First-principles data

MgMn2O4 in I41/amd | PBEsol+DMFT at 600 K | DMFT lasting moment m averaged over the Mn sites 3.89 μB